Simulation summary

According to r2SCAN meta-GGA, HfTiAu6 (C2/m) has a formation energy per atom of -0.38 eV atom⁻¹.